When magnesium germanium nitride (space group No. 14) is calculated with PBE, the density is 4.057 g/cm³, the mean distance to the nearest neighbour is 1.929 Å, the lattice constant a is 5.591 Å, the lattice constant b is 6.560 Å, the lattice constant c is 5.581 Å and the β of the conventional cell is 91.96 °. Experiment gives MgGeN2 (Pna21) a density of 4.41 g/cm³ (X-ray density, X-ray powder diffraction).
We ran PBE on A15 Nb$_{3}$Sb (uniaxial strain ∥ [001]: -0.8%) and found that its density is 9.049 g/cm³, its mean distance to the nearest neighbour is 2.711 Å, its shortest distance from Nb to its first shell of neighbours is 2.621 Å, its longest distance from Nb to its first shell of neighbours is 3.238 Å and its mean transverse strain is 0.194 %. Experimentally, unstrained Nb3Sb (β-W, Pm-3n) has a density of 9.126 g/cm³.